L21 MnCo₂Si, zinc at the cobalt position (Zn_Co), 1 in every 16 substituted by r²SCAN (remark: doubtful) → total spin moment per cell 39.77 Bohr magnetons
Mn₆Co₆WGe₅ (space group P-62m), middle pair by GGA-PBEsol (remark: doubtful: the cell, or its vacuum, may be too small for this result) → total spin moment per cell 24.94 Bohr magnetons, binding energy Eb of the defect pair (negative for attraction) -0.049 eV
Li₂MgI₄ (space group Cmmm), neutral antisite iodine on the magnesium sublattice (I_Mg), supercell of 42 atoms by MS-B86bl → total spin moment per cell 3.001 Bohr magnetons, largest local magnetic moment (spin contribution) 0.920 Bohr magnetons
chalcopyrite AgInS₂, vanadium at the indium position, 1 in every 10 substituted by r2SCAN+rVV10 → total spin moment per cell 2 Bohr magnetons, largest local magnetic moment (spin contribution) 1.736 Bohr magnetons
Sr₄HgSn₂ (space group R-3m), antimony at the tin position (Sb_Sn), 1 in every 8 substituted by GGA-PBEsol (remark: doubtful) → total spin moment per cell 1 Bohr magnetons
Na3InP2O8 (space group C2/m), N substituting for O (site 3 of 3), 1 in 24 by GGA-PBEsol → total spin moment per cell 1 Bohr magnetons, largest local magnetic moment (spin contribution) 0.489 Bohr magnetons
normal spinel MgAl₂O₄, bismuth at the magnesium position (Bi_Mg), 1 in every 8 substituted by r²SCAN → total spin moment per cell 1 Bohr magnetons, largest local magnetic moment (spin contribution) 0.138 Bohr magnetons
Li₂FeBr₄ (space group Cmmm), neutral bromine vacancy (V_Br) (4-fold site), supercell of 28 atoms by r²SCAN → total spin moment per cell 15 Bohr magnetons
CaMn2SnO6 (space group R3), Mg substituting for Mn (site 2 of 2), 1 in 8 by BEEF-vdW → total spin moment per cell 27 Bohr magnetons, largest local magnetic moment (spin contribution) 4.356 Bohr magnetons
Rb₂HgO₂ (space group I4/mmm), fluorine at the oxygen position (F_O), 1 in every 18 substituted by vdW-DF-C09 → total spin moment per cell 1 Bohr magnetons, largest local magnetic moment (spin contribution) 0.462 Bohr magnetons
RbHS (space group Cmcm), neutral rubidium vacancy (V_Rb), supercell of 24 atoms by optB88-vdW (remark: doubtful: the moment doesn't fit the electron count, so bands are partly filled on this k-mesh) → total spin moment per cell 0.793 Bohr magnetons, largest local magnetic moment (spin contribution) 0.113 Bohr magnetons
Mg2CrAl3S8 (space group R-3m), neutral Mg vacancy, 28-atom cell by r²SCAN → total spin moment per cell 7.997 Bohr magnetons, largest local magnetic moment (spin contribution) 2.999 Bohr magnetons
CaAl₂O₄ (space group P2₁/m), tantalum at the calcium position (Ta_Ca), 1 in every 4 substituted by r²SCAN → total spin moment per cell 1 Bohr magnetons, largest local magnetic moment (spin contribution) 0.622 Bohr magnetons
β-Ni₂P₂O₇, neutral oxygen vacancy (V_O) (site 2 of 3), supercell of 33 atoms by r²SCAN (remark: not the ground state) → total spin moment per cell 12 Bohr magnetons, largest local magnetic moment (spin contribution) 1.735 Bohr magnetons
Rb₂ZnTe₂ (space group Ibam), arsenic at the tellurium position (As_Te), 1 in every 12 substituted by PBEsol+D3 → total spin moment per cell 1 Bohr magnetons, largest local magnetic moment (spin contribution) 0.681 Bohr magnetons
double perovskite NaLa₂RuO₆, barium at the lanthanum position (Ba_La), 1 in every 8 substituted by r2SCAN+D3(BJ) (remark: not the ground state) → total spin moment per cell 11 Bohr magnetons, largest local magnetic moment (spin contribution) 1.681 Bohr magnetons
Ca3N2 (space group R-3c), Bi substituting for Ca, 1 in 18 by GGA-PBEsol → total spin moment per cell 1 Bohr magnetons, largest local magnetic moment (spin contribution) 0.107 Bohr magnetons
rocksalt CrN, silicon at the chromium position (Si_Cr), 1 in every 16 substituted by BEEF-vdW (remark: not the ground state; doubtful) → total spin moment per cell 32.57 Bohr magnetons
WO₃ (space group P4/nmm), hafnium at the tungsten position (Hf_W), doped with 25% hafnium by mTASK → total spin moment per cell 2 Bohr magnetons, largest local magnetic moment (spin contribution) 0.763 Bohr magnetons
zincblende InP (space group F-43m), molybdenum at the indium position (Mo_In), 1 in every 16 substituted by r²SCAN (remark: doubtful: a missing or small moment may come from starting with too little spin, or none) → total spin moment per cell 1 Bohr magnetons, largest local magnetic moment (spin contribution) 0.644 Bohr magnetons
CsK₄CuO₂Se (space group P4/mmm), cadmium at the copper position (Cd_Cu), 1 in every 4 substituted by r²SCAN → total spin moment per cell 1 Bohr magnetons, largest local magnetic moment (spin contribution) 0.094 Bohr magnetons
beta-Al₂TiO₅, nickel at the aluminum position (Ni_Al), 1 in every 12 substituted by r²SCAN → total spin moment per cell 3 Bohr magnetons, largest local magnetic moment (spin contribution) 2.005 Bohr magnetons
LiB₆C (space group Amm2), magnesium at the lithium position (Mg_Li), 1 in every 8 substituted by MGGAC (remark: doubtful) → total spin moment per cell 0.247 Bohr magnetons, largest local magnetic moment (spin contribution) 0.037 Bohr magnetons
Mn₃O₄ (space group I4₁/a), neutral manganese vacancy (V_Mn) (site 2 of 2), supercell of 28 atoms by LDA+U → total spin moment per cell 5.002 Bohr magnetons, largest local magnetic moment (spin contribution) 4.510 Bohr magnetons
Ag₂GaAlO₄ (space group I-4), neutral silver vacancy (V_Ag) (site 2 of 2), supercell of 32 atoms by r²SCAN → total spin moment per cell 1 Bohr magnetons, largest local magnetic moment (spin contribution) 0.090 Bohr magnetons
SnS₂ (space group I4₁/amd), sodium at the tin position (Na_Sn), 1 in every 8 substituted by TASK (remark: doubtful) → total spin moment per cell 1 Bohr magnetons, largest local magnetic moment (spin contribution) 0.178 Bohr magnetons
TaMoSe₂Te₂ (space group P3m1), neutral molybdenum vacancy (V_Mo) (next to 3 Se and 3 Te), supercell of 36 atoms by rVV10 (remark: doubtful) → total spin moment per cell 0.513 Bohr magnetons, largest local magnetic moment (spin contribution) 0.098 Bohr magnetons
Ba₂CuSi₂O₇ (space group P-42₁m), bismuth at the silicon position (Bi_Si), 1 in every 8 substituted by r²SCAN → total spin moment per cell 5 Bohr magnetons, largest local magnetic moment (spin contribution) 0.709 Bohr magnetons
Li3RhH4 (space group Cmcm), Fe substituting for Rh, 1 in 8 by r2SCAN+rVV10 → total spin moment per cell 1 Bohr magnetons, largest local magnetic moment (spin contribution) 1.393 Bohr magnetons
CsSiP₂O₇F (space group P2₁), tin at the phosphorus position (Sn_P) (site 2 of 2), 1 in every 8 substituted by GGA-PBEsol → total spin moment per cell 0.998 Bohr magnetons, largest local magnetic moment (spin contribution) 0.241 Bohr magnetons
Cu₂CdSnS₃Se (space group Cm), bismuth at the tin position (Bi_Sn), 1 in every 4 substituted by OFR2 (remark: doubtful) → total spin moment per cell 0.303 Bohr magnetons, largest local magnetic moment (spin contribution) 0.037 Bohr magnetons
Ag₂InGaO₄ (space group P-3m1), phosphorus at the oxygen position (P_O) (next to 1 Ag and 3 Ga), 1 in every 16 substituted by GAM → total spin moment per cell 1 Bohr magnetons, largest local magnetic moment (spin contribution) 0.268 Bohr magnetons